First-principles data

According to r²SCAN+SOC, LaIrSi3 in I4mm, No. 107 (under biaxial strain of -1% in the (001) plane) has an electronic DOS in a window of about ±0.2 eV centered on the Fermi energy of 0.283 states/eV per atom, a strain energy of 2.723 meV per atom and an average in-plane stress (σ_xx + σ_yy)/2 (tensile > 0) of -2.415 GPa.
According to rVV10, InB2Sb3 in Fmm2 has an electronic DOS in a window of about ±0.2 eV centered on the Fermi energy of 0.205 states/eV per atom.
According to DFT (PBE), InSn in Cmme, No. 67 (under biaxial strain of -4.5% in the (100) plane, other dimensions fixed) has an electronic DOS in a window of about ±0.2 eV centered on the Fermi energy of 0.483 states/eV per atom, an average band velocity magnitude at E_F of 10.43 10⁵ m/s and an average in-plane stress (σ_xx + σ_yy)/2 (tensile > 0) of -4.754 GPa.
At the DFT (LDA) level, NbMoS2Se2 in P3m1, No. 156 shows an electronic DOS in a window of about ±0.2 eV centered on the Fermi energy of 0.475 states/eV per atom.